{"compound": "Ba₂AlTaO₆", "space_group": "P4/mmm, tetragonal", "method": "PBEsol", "formation energy from the elements [eV atom⁻¹]": -3.11}
{"compound": "FeN", "space_group": "I4/mmm, tetragonal", "method": "SCAN+rVV10", "magnetic moment [Bohr magnetons per atom]": 0.00}
{"compound": "NiNbAl₂", "space_group": "P4/mmm, tetragonal", "method": "OFR2", "average DOS within approximately ±0.2 eV of the Fermi level [states/eV per atom]": 0.561, "avg. Fermi velocity vF [10⁵ m/s]": 4.023}
{"compound": "ScCuAl₂", "space_group": "P4/mmm, tetragonal", "method": "RPA@r2SCAN", "formation energy from the elements [eV atom⁻¹]": -0.35}